DFT results

Task: estimate the DFT-PBEsol result for PbSn2ZnTe4 (Pmm2) (at 1.5 GPa) (remark: doubtful).
Answer: index of refraction n for 589 nm light 4.133

Task: estimate the DFT-PBEsol result for AgAuBi8 (C222).
Answer: index of refraction n for 589 nm light 2.790, index of refraction n for 193 nm light 0.667 and k (193 nm) 1.988